Calculated properties

Q: What does HSE06 hybrid DFT give for a Ga atom occupying a Nb lattice site in rhombohedral NbLiO₃ (R3c, no. 161) (Δμ_i = 0 for all elements, relative to the elemental phases) (remark: a hybrid suits this metal reservoir poorly; not checked against measurements)?
A: The formation energy with Fermi level in mid gap is 5.57 eV, the most stable charge with Fermi level in mid gap is -2 e, the formation energy with Fermi level at valence band top (charge +4) is 1.71 eV, the formation energy with Fermi level at valence band top (charge +3) is 2.57 eV, the formation energy with Fermi level at valence band top (charge +2) is 3.99 eV and the formation energy with Fermi level at valence band top (charge -2) is 10.80 eV.